DFT results

| formula | symmetry | system | method | result |
|---|---|---|---|---|
| cristobalite-type PON | I2₁2₁2₁ | - | r2SCAN+rVV10 | density 2.78 g/cm³; energy above competing phases -57 meV/atom; cohesive energy 5.05 eV/atom |
| TaNiB | Pnma | double counting: fixed, bands: pbesol, kelvin: 600 | PBEsol+DMFT at 600 K with a fixed double counting, paramagnetic | paramagnet's gap by DMFT 0.0 eV; mass enhancement by DMFT 1.10; electronic heat capacity coefficient γ by DMFT, per formula unit 0.6 mJ/(mol K²); paramagnet's largest lasting local moment along one axis by DMFT 0.03 μB; largest instantaneous local moment along one axis by DMFT 1.08 μB |